DFT results

With SCAN, we obtain for AgInPCl (space group P-6m2) a volume per atom of 25.3 Å³/atom.